Computed values

We ran rev-vdW-DF2//r²SCAN+rVV10 on NF3 adsorbed on bare Cu2O(111) (coverage 0.81 per nm², reacted: split into NO (with O from the surface, unbound) and 3 × F (on Cu), 3 F-N bonds opened) (remark: not checked against measurements; other products may be lower) and found that its reactive adsorption energy from the gas (negative if exothermic) is -3.27 eV. We ran PBEsol on wurtzite ZnO with Cd on 25% of the cation sites ((0001) film at +2% biaxial strain, one quasi-random Zn36Cd12O48 cell, uniform polarization reversal through the layered hexagonal structure) (remark: the same calculation in r2SCAN+rVV10 missed its lab check; real films switch at far lower fields) and found that its E_c (intrinsic, max. path slope, forward) is 17.9 MV/cm and its theoretical intrinsic coercivity from the steepest slope of the polarization-reversal path, backward is 17.9 MV/cm. When one Al atom on free-standing pristine monolayer 1T-PtS2 is calculated with HSE06+rVV10 on r²SCAN+rVV10 geometries (remark: the same calculation in r2SCAN+rVV10 missed its lab check; at its deepest site the atom has taken the place of one Pt, which it pushed off), the E_ads at the most favorable site, referenced to the isolated atom, positive for binding is 4.46 eV. When the surface reaction Si2Cl6(ads) → 2 SiCl3(ads) on Ni/Si-terminated NiSi(111) with 2.6 PF3 per nm² coadsorbed (1.16 nm² cell) is calculated with rev-vdW-DF2 (remark: this method missed its lab check on clean surfaces' barriers; only an estimate, as no saddle converged; further bonds break past the saddle), the energy barrier for the surface reaction from the adsorbed initial state is 1.30 eV and the apparent activation energy relative to the gas-phase reactant is 0.84 eV. We ran rev-vdW-DF2 on Si3H8 at Ni-terminated Ni2Si(100) (δ phase, b < a < c axis convention) precovered by 5.7 CO per nm² (1.05 nm² cell) (remark: this method missed its lab check on clean surfaces; the layer rearranges into a higher form than its reference, and a lower one may exist; it may split as it lands; an adsorbate has partly split) and found that its adsorption energy penalty vs. the clean surface (positive = weaker binding) is 2.05 eV. When lone rhenium atom on a free-standing one-layer 1H-MoSe2 membrane with a small pore of two neighbouring missing Se columns (where it lands, in a periodic sheet of 77 atoms) is calculated with HSE06+rVV10 on r²SCAN+rVV10 geometries, the E_HOMO − E_vac (atom side) is -5.58 eV and the LUMO energy relative to the vacuum level on the atom's side is -4.63 eV. When an ordered monolayer of the carboxylic acid C5H10O2 (R-COOH → RCOO* + ½ H2, R = butyl) on adsorbate-free Pt(111) surface (5 molecules per nm², 1 per cell) is calculated with rev-vdW-DF2 (remark: this kind of calculation missed its lab check; such changes were mostly too negative), the work function change upon coating is -2.24 eV. When a missing O atom (VO) in ZrSiO4 (I4_1/amd, No. 141) (charge +1, spin 1/2, about Cs symmetry) is calculated with r²SCAN on HSE06 geometries (remark: this charge is never the stable one), the total oxygen spin population is 0.34 electrons, the total silicon spin population is 0.52 electrons and the total zirconium spin population is 0.14 electrons. When an F atom (in F5W; bonded to W; F-W 1.87 Å) of the adsorbed product of the step WF6 → WF5* + F* on clean wurtzite ZnO(10-10) (coverage 0.75 per nm²) is calculated with HSE06 ΔSCF on r²SCAN+rVV10 geometries (remark: not checked against measurements; the product may have lower forms; less sure, as electrons probably drifted into a level that the hole pulls down), the E_B(F 1s) − E_B(F 1s, F bonded to W in WF6 gas) is -3.00 eV. We ran r²SCAN ΔSCF on a Zn atom (neighbours O at 1.95, 2.02, 2.03 and 2.04 Å; nearest metal Zn at 3.08 Å; 2.2 Å from the defect) at an O vacancy (charge +2; the missing O was bonded to 2 In and 1 Zn; nearest metals Zn at 2.2 Å, In at 2.6 Å, In at 2.6 Å, Zn at 2.9 Å and In at 3.1 Å) in amorphous In-Ga-Zn-O (In:Ga:Zn = 3:1:2) (remark: not checked against measurements; a learned potential made the glass; without the cell's charged background, about 0.2 eV higher per unit of positive charge) and found that its core-electron binding energy shift ΔCEBE of Zn 2p from the Zn mean in the defect-free film is 0.53 eV. We ran HSE06 on r²SCAN geometries on an O atom (bonded to 2 Ga and 1 Zn; 2.81 Å from the defect) at interstitial H (charge +1; as a hydroxyl; nearest metals Ga at 2.3 Å, Ga at 2.4 Å, Zn at 2.5 Å, Zn at 2.9 Å and Ga at 3.1 Å) in amorphous In-Ga-Zn-O (In:Ga:Zn = 1:3:2) (remark: such values missed their lab check; a learned potential made the glass; includes a lasting rearrangement of the glass) and found that its C_Q (e²qQ/h) of ¹⁷O is 5.89 MHz. We ran rev-vdW-DF2//r²SCAN+rVV10 on the etch step (*O)3SiCl + HCl(g) → (*O)2SiCl2 + *OH (HCl breaking the Si-O back bond) on α-cristobalite SiO2(101) with 4.9 Cl per nm² (1.63 nm² cell) (remark: not checked against measurements) and found that its ΔE_ads prior to reaction (< 0 when bound) is -0.17 eV, its E(product) − E(separated reactants) is 0.82 eV and its reaction energy from separated reactants to product at the most favorable site found is 0.20 eV. When gallium-doped diamond (Fd-3m, 3.12% of C sites substituted, 5.5×10²¹ cm⁻³) (periodic array of neutral dopants, at the undoped r2SCAN lattice) is calculated with r2SCAN (remark: not checked against measurements), the calculated band gap change due to dopant-induced lattice strain alone is -0.139 eV. We ran HSE06 on interstitial hydrogen near the 4H-SiC(11-20)/SiO2 interface (4.3 Å into the amorphous SiO2 from interface 1, bonded to 1 O at charge +1, bonded to 1 Si at charge -1) (remark: one site in one model; a metastable level; its rebonding leaves an atom further out short of a bond; the H stays a proton, with its electrons on the stack's own atoms; this method missed its lab check; includes rebonding) and found that its ΔQ (0/-1) is 11.1 amu^½ Å. When a vanadium substitutional on Te in alpha-TeO2 (P4_12_12, No. 92) is calculated with r²SCAN with HSE06 band edges (remark: such peaks were too low in GaN; this method missed its lab check on levels), the luminescence band maximum for radiative capture of a hole by the defect with charge 0 is 1.17 eV. We ran r²SCAN on HSE06 geometries on the complex formed by a Cl substitutional on O and a Nb substitutional on Zr (ClO–NbZr) in baddeleyite (ZrO2) (charge -1, spin 1/2, on the O site with 3 Zr at a mean 2.09 Å, about C1 symmetry, nucleus: Zr with 7 O at 2.06 to 2.30 Å, 3.4 Å from the atom with the most spin) (remark: hardly checked against measurements for such a metal; the isotropic part lacks core polarization; in a test radical the isotropic part was over 25% off the all-electron value) and found that its anisotropic component (A∥ − A_iso)/2 of the ⁹¹Zr hyperfine tensor is 0.52 MHz. We ran binary-encounter-Bethe (BEB) theory on G0W0 levels//ωB97X-D3(BJ) on gaseous mmp (name: 1-methoxy-2-methyl-2-propoxyl radical) (remark: not checked against measurements) and found that its electron-impact TICS at 70 eV is 17.1 Å², its electron-impact TICS at 100 eV is 17.0 Å², its electron-impact TICS at 200 eV is 13.9 Å², its electron-impact TICS at 500 eV is 8.28 Å² and its electron-impact TICS at 1000 eV is 5.06 Å². When an ordered monolayer of the thiol C12H26S (R-SH → RS* + ½ H2, R = dodecyl) on tetragonal W2N of β-Mo2N type, bare (001) surface (3.64 molecules per nm², 2 per cell) is calculated with BEEF-vdW on rev-vdW-DF2 geometries (remark: not checked against measurements; the uncoated surface has a lower, rebuilt form), the grafting energy per molecule from the vapour onto the ungrafted surface (favourable when negative) is -2.61 eV. We ran r²SCAN+rVV10 + SOC on a vacancy of B beside O on N's site in free-standing monolayer h-BN (remark: an unsure charge correction; such values missed their lab check) and found that its (1-/2-) thermodynamic transition level above the valence band edge is 5.79 eV and its vacuum-aligned ε(-1/-2) is -0.26 eV. We ran ωB97M-V//r²SCAN+rVV10 on the reaction OH* + AcOH → OAc* + H2O (surface group's replacement) on hydroxylated bixbyite In2O3(111) surface with a bridging OH density of 3.4 nm⁻² (1.78 nm² cell) (remark: not checked against measurements) and found that its ΔE_rxn from the separated reactants to the separated products, at the most favourable site found is -0.97 eV. We ran r2SCAN on GaAs:Ca (F-43m, N_Ca = 3.4×10²⁰ cm⁻³, 1.56% of Ga sites) (periodic array of neutral dopants, at the undoped r2SCAN lattice, no spin-orbit coupling) (remark: not checked against measurements) and found that its rigid-band Fermi energy measured downward from the valence band edge of the dopant-free host at matched hole density is 0.143 eV and its density of states at the Fermi energy for a rigid-band model of the pristine host with equal hole density is 3.7e+21 per eV per cm³. When Se-site Si in free-standing 1T-ZrSe2 single layer is calculated with r²SCAN+rVV10 (remark: depends on the cell's size; a carrier spreads over the cell; one charge is never the lowest in HSE06 (negative U); such values missed their lab check), the (0/1-) thermodynamic transition level above the valence band edge is 0.79 eV, the (0/1-) thermodynamic transition level below the conduction band edge is 0.05 eV and the vacuum-aligned ε(0/-1) is -5.20 eV. We ran RPBE//rev-vdW-DF2 on the MoI4 adsorbate on the Si termination of Mo3Si(110) with an existing CH3 adlayer (7.4 CH3 nm⁻²) (1.35 nm² cell) (remark: the same calculation in rev-vdW-DF2 missed its lab check on clean surfaces; the layer has a lower arrangement that the search missed) and found that its adsorption energy ΔE_ads (exothermic negative) is 0.23 eV. When an O atom (bonded to 3 In; to 3 In and 1 Ga without the defect; 2.66 Å from the defect) at an O vacancy (charge +2; the missing O was bonded to 3 In and 1 Ga; nearest metals In at 2.4 Å, Ga at 2.5 Å, In at 2.5 Å, In at 2.6 Å and Ga at 3.3 Å) in amorphous In-Ga oxide (In:Ga = 2:1) is calculated with LAK on r²SCAN geometries (remark: such values missed their lab check; a learned potential made the glass; includes a lasting rearrangement of the glass), the C_Q (e²qQ/h) of ¹⁷O is 4.40 MHz.